DFT results

When a surface Cu atom (bonded to O, and to Cl of the adsorbate; 0.7 Å below the adsorbate-free surface's top heavy atom; Cu-O 1.85 Å, Cu-adsorbate Cl 2.10 Å) beside reacted SiCl4 (split into Cl3Si (on Cu and O) and Cl (on Cu)) on clean (111) surface of Cu2O (0.81 nm⁻² coverage) is calculated with HSE06 ΔSCF on r2SCAN+rVV10 geometries (remark: its lab check passed, but had no case like this; another termination may be more stable; the surface is metastable, as it has a lower form; includes a rearrangement of the slab; its calibration, in a metal, may not carry over; other products may be lower; less sure for a transition metal in a compound), the Cu 2p3/2 binding energy (referenced to the vacuum level of the adsorbate-free surface, calibrated to one measured line) is 937.80 eV.
We ran r2SCAN ΔSCF on r2SCAN+rVV10 geometries on a surface Cu atom (bonded to 9 Cu, and to B of the adsorbate; level with the adsorbate-free surface's top heavy atom; one of 2 alike) beside the adsorbed product of the step B2H6 → H* + B2H5* (B2H6 dissociates at its B-H bond) on bare Cu(111) (coverage 1.14 per nm²) (remark: its lab check passed, but had no case like this; the product may have lower forms) and found that its Cu 2p3/2 BE (vs. E_F, one-point calibration to experiment) is 932.81 eV, its ΔBE(Cu 2p3/2) vs. the substrate peak is 0.01 eV, its initial-state part of BE(Cu 2p3/2) − BE(substrate Cu 2p3/2) is 0.04 eV and its final-state contribution to the Cu 2p3/2 core-level shift relative to the substrate peak is -0.03 eV.